First-principles data

crystal & method & result \\
\hline
NbGe$_2$(10$\bar{1}$0) (P6$_2$22) deposited on La$_2$SiO$_5$(100) (P2$_1$/c) & r²SCAN+rVV10 & shortest nearest-neighbour distance across the interface 2.07 Å; interface dipole potential 1.85 eV \\
NbB(010) (Cmcm) deposited on BaF$_2$(110) (Fm$\bar{3}$m) & r²SCAN+rVV10 & shortest nearest-neighbour distance across the interface 2.11 Å; interface dipole potential 3.05 eV \\
HfIr$_3$(111) (Pm$\bar{3}$m) deposited on MoS$_2$(0001) (P6$_3$/mmc) & r²SCAN+rVV10 & shortest nearest-neighbour distance across the interface 2.32 Å; interface dipole potential 0.18 eV \\
C2/m Ni3Sn4(001) on Fm-3m LaN(100) & r²SCAN+rVV10 & shortest nearest-neighbour distance across the interface 1.85 Å; interface dipole potential 1.98 eV \\
P42/mnm TiO2(110) on Fd-3m Si(111) & r²SCAN+rVV10 & shortest nearest-neighbour distance across the interface 1.70 Å \\
Co(111) (Fm$\bar{3}$m) deposited on CaF$_2$(111) (Fm$\bar{3}$m) & r²SCAN+rVV10 & shortest nearest-neighbour distance across the interface 2.34 Å; interface dipole potential 1.12 eV \\
ErMg(100) (Pm$\bar{3}$m) deposited on LaCuO$_2$(01$\bar{1}$2) (R$\bar{3}$m) & r²SCAN+rVV10 & shortest nearest-neighbour distance across the interface 2.10 Å; interface dipole potential 1.06 eV \\
Fm-3m Pb(111) on Pbca PdSe2(001) & r²SCAN+rVV10 & shortest nearest-neighbour distance across the interface 3.05 Å; interface dipole potential -0.81 eV \\